First-principles data

r²SCAN+U predicts that NiP3O9 (space group Pbcm) has an occupation n_3d per Ni atom of 8.0, a nickel 3d band centre (filled states only, valence band top at zero) of -3.17 eV, an occupation n_3p per P atom of 1.1, a phosphorus 3p band centre (filled states only, valence band top at zero) of -6.05 eV, an occupation n_2p per O atom of 5.0 and an oxygen 2p band centre (filled states only, valence band top at zero) of -3.29 eV. r2SCAN gives KBa3RhO6 (space group R-3c) a ΔH_f of -2.2 eV/atom. r2SCAN gives Pt5Zn4Ga (space group P4/mmm) a 5d-projected local density of states at the Fermi level per eV per platinum atom of 0.18, a 3d-projected local density of states at the Fermi level per eV per zinc atom of 0.008, a 4s-projected local density of states at the Fermi level per eV per gallium atom of 0.032 and a 4p-projected local density of states at the Fermi level per eV per gallium atom of 0.21. r2SCAN predicts that SrAg2In2 (space group I4/mmm) has a ΔH_f of -0.3 eV/atom. r2SCAN gives Ir4Zn2SnGe (space group P4/mmm) a mean Bader charge on iridium atoms of -0.77 e, a mean Bader charge on zinc atoms of 0.65 e, a mean Bader charge on tin atoms of 1.04 e and a mean Bader charge on germanium atoms of 0.73 e. HSE06 predicts that FrKTe5 (space group Cm) has a calculated smallest direct gap of 1.23 eV, a calculated band gap with SOC of 0.84 eV and a calculated spin-orbit-corrected direct band-gap energy of 1.13 eV. r2SCAN predicts that Ti4NbN2 (space group R-3m) has an occupation n_3d per Ti atom of 2.7, a DOS-weighted average of E − E_F over occupied Ti 3d states of -2.15 eV, an occupation n_4d per Nb atom of 4.3, a DOS-weighted average of E − E_F over occupied Nb 4d states of -1.51 eV, an occupation n_2p per N atom of 4.1 and a DOS-weighted average of E − E_F over occupied N 2p states of -5.45 eV. r2SCAN gives MgPdPtGa (space group F-43m) a mean Bader charge on magnesium atoms of 1.63 e, a mean Bader charge on palladium atoms of -0.74 e, a mean Bader charge on platinum atoms of -1.46 e and a mean Bader charge on gallium atoms of 0.58 e. r2SCAN predicts that Ca2InSbO6 (space group C2/m) has a G of 69.4 GPa, a Young's modulus of 182 GPa, a Poisson's ratio σ of 0.31, a D_calc of 5.42 g/cm3, a bulk modulus −V(∂P/∂V) of 158 GPa and an elastic anisotropy index Aᵁ of 0.35. r2SCAN predicts that CrSbS2 (space group R-3m) has a 3d-projected local density of states at the Fermi level per eV per chromium atom of 0.044, a 5s-projected local density of states at the Fermi level per eV per antimony atom of 0.042, a 5p-projected local density of states at the Fermi level per eV per antimony atom of 0.43 and a 3p-projected local density of states at the Fermi level per eV per sulfur atom of 0.027. r2SCAN gives TaIr2 (space group I41/amd) an elastic tensor component C11 of 514 GPa, an elastic tensor component C12 of 247 GPa, an elastic tensor component C13 of 220 GPa, an elastic tensor component C33 of 514 GPa, an elastic tensor component C44 of 128 GPa and an elastic tensor component C66 of 211 GPa. r²SCAN+rVV10 gives RbNaY2Cl8 (space group P2/m) a ΔE_hull of 80 meV atom⁻¹, an E_coh per atom of 4.27 eV/atom and a D_calc of 2.66 g/cm3. r2SCAN gives Fe3Rh13 (space group Amm2) a ΔH_f of -0.1 eV/atom. r2SCAN gives Ag3Au (space group I4/mmm) (remark: metallic, and in good metals electrons carry most of the heat) a κ_e (Wiedemann–Franz, 300 K) of 290 W/(m·K), a B/G of 3.84, a longitudinal speed of sound of 3.52 km/s, a shear wave velocity of 1.55 km/s, a mean sound velocity v_m of 1.75 km/s, a Debye characteristic temperature of 201 K and a κ_min of 0.55 W/(m·K). HSE06 predicts that vanadium borate (space group P21/m) has a calculated smallest direct gap of 3.05 eV. r2SCAN gives LaMg10Ag2 (space group Fmmm) an interband imaginary permittivity ε″ at 0.5 eV of 124, an interband imaginary permittivity ε″ at 0.75 eV of 68, an interband imaginary permittivity ε″ at 1 eV of 45, an interband imaginary permittivity ε″ at 1.25 eV of 35, an interband imaginary permittivity ε″ at 1.5 eV of 32 and an interband imaginary permittivity ε″ at 2 eV of 16. r2SCAN gives Mo5B2As (space group I4/mcm) an occupation n_4d per Mo atom of 5.2, a DOS-weighted average of E − E_F over occupied Mo 4d states of -3.39 eV, an occupation n_2p per B atom of 2.4, a DOS-weighted average of E − E_F over occupied B 2p states of -4.54 eV, an occupation n_4s per As atom of 1.4 and a DOS-weighted average of E − E_F over occupied As 4s states of -13.37 eV. r2SCAN predicts that Ti3Mn5B2 (space group P4/mbm) has a density of states at the Fermi level of 0.43 per eV per atom. r2SCAN predicts that V3Rh3Pt2 (space group Pmmm) has a largest on-site spin moment (sphere-integrated) of 1.40 μB. r²SCAN+rVV10 gives La5As4N (space group I4) an occupation n_5d per La atom of 1.8, a lanthanum 5d band centre (filled states only, valence band top at zero) of -2.07 eV, an occupation n_4f per La atom of 0.2, a lanthanum 4f band centre (filled states only, valence band top at zero) of -1.18 eV, an occupation n_4s per As atom of 1.5 and an arsenic 4s band centre (filled states only, valence band top at zero) of -9.45 eV. r2SCAN gives Ti3TaC2 (space group R-3m) a mean Bader charge on titanium atoms of 1.26 e, a mean Bader charge on tantalum atoms of 0.56 e and a mean Bader charge on carbon atoms of -2.16 e. r2SCAN gives Ba13Bi11O36 (space group P-1) a minimum Bi–O interatomic distance of 2.04 Å and a minimum Ba–O interatomic distance of 2.48 Å. r²SCAN+rVV10 gives BaPt2BiSb (space group P21/m) a D_calc of 11.5 g/cm3. r²SCAN+U predicts that TlCu(SeO4)(OH) (space group P21/m) has a largest on-site spin moment (sphere-integrated) of 0.74 μB, an average spin splitting in the highest 1 eV of occupied states of 0.038 eV, a splitting between spin-up and spin-down bands averaged over the bottom 1 eV of empty states of 0.010 eV and a ΔE (lowest non-altermagnetic order minus lowest altermagnetic order) of -0.2 meV per magnetic atom.